First-principles data

gas-phase dissociation PH2(vinyl) → PH(vinyl) + H | PBE0-D3(BJ)//ωB97X-D3(BJ) (remark: not checked against measurements) | bond dissociation energy at 0 K: 3.07 eV
Al-terminated L12 Al3Sc(100) with 15.7 O atoms per nm², deposited at random and annealed, mean of 2 samples, 134 Å² surface cell | r2SCAN | mean Al-O bond length between added atoms and the substrate: 1.80 Å | mean Sc-O bond length between added atoms and the substrate: 2.20 Å
gaseous In(SiCl3)Cl2, name: dichloro(trichlorosilyl)indium | ωB97M-V//ωB97X-D3(BJ) | root-mean-square radius of the orbital emptied by vertical ionization: 2.6 Å
aqueous oxidation of the Si-Si bond of SiH(GeH3)2-SiH3 (a cluster model of SiGe) by HO2⁻, stepwise oxidative pathway, 1 M etchant, 3 added explicit waters | ωB97M-V/C-PCM//B3LYP-D4 (remark: this method missed its lab check) | Gibbs energy of the reactant complex relative to the separated reactants (25 °C): 25.9 kJ/mol | Gibbs energy of the first transition state relative to the separated reactants (Si-O forms, 25 °C): 33.7 kJ/mol | Gibbs energy of the intermediate relative to the separated reactants (with the bond whole, 25 °C): 15.6 kJ/mol | Gibbs energy of the second transition state relative to the separated reactants (Si-O forms, Si-Si breaks and O-O breaks, 25 °C): 51.2 kJ/mol | Gibbs energy of the product complex relative to the separated reactants (25 °C): -486.4 kJ/mol